| compound | method | shortest distance across [Å] | interface dipole [eV] |
|---|---|---|---|
| Fm-3m TiN(100) on Fm-3m Rb2PtCl6(100) | r2SCAN+rVV10 | 2.53 | -1.04 |
| P-3m1 titanium diselenide (0001) deposited on P63mc aluminum nitride (0001)A | r2SCAN+rVV10 | 1.87 | 1.58 |